BrCsF (I4/mmm) ((001)-plane biaxial strain: +0.75%) was studied in PET-OMAD-S (machine-learned potential), where its mean atomic volume equals 30.2 Å³/atom.
Within GGA-PBE, NiCuAl3 (P3m1) is found to have a mean atomic volume of 14.4 Å³/atom.
Within GGA-PBEsol, CoNi<sub>3</sub> (Cmmm) ((001)-plane biaxial strain: +2%) is found to have a calculated band gap of 0.00 eV.
Within LDA, a 2D sheet of As<sub>3</sub>BiSe<sub>2</sub>Te<sub>4</sub> (remark: doubtful) is found to have an ionization potential of 5.29 eV.
AuO2 (Fd-3m) was studied in MACE-MPA-0 (machine-learned potential), where its bulk elastic modulus equals 99 GPa.
Within PET-OMat-S (machine-learned potential), ZrTa5C6 (P-3m1) is found to have a formation energy per atom of -0.70 eV/atom.
Ni<sub>2</sub>Sn (P6<sub>3</sub>/mmc) was studied in LDA, where its minimum optical phonon frequency ω<sub>min</sub> at the Γ point (imaginary modes negative) equals 64.63 1/cm.
In$_2$GaAlO$_6$ (P$\bar{6}$m2) (+1.2% equibiaxial strain in (0001)) was studied in GGA-PBEsol (remark: without LO-TO splitting), where its top zone-centre optical mode equals 725 1/cm.
Within GGA-PBE, Li3La (P4/mmm) is found to have a unit-cell parameter a of 4.473 angstrom, a cell parameter along the c axis of 5.368 angstrom, a D<sub>calc</sub> of 2.470 g/cm^3 and an average nearest-neighbor distance ⟨d<sub>NN</sub>⟩ of 3.163 angstrom.
Within PET-OMat-S (machine-learned potential), C<sub>3</sub>TaZr<sub>2</sub> (I4/mmm) is found to have a formation energy per atom of -0.84 eV/atom.
A 2D sheet of niobium disulphide was studied in GGA-PBEsol, where its D(E) averaged from about 0.2 eV below to about 0.2 eV above E<sub>F</sub> equals 0.842 states/eV per atom and its average two-dimensional elastic modulus E<sub>2D</sub> equals 93.09 N/m.
W2Ti2S7Se (Cm) was studied in GFN1-xTB (tight binding), where its D(E) averaged from about 0.4 eV below to about 0.4 eV above E<sub>F</sub> equals 0.632 states/eV per atom.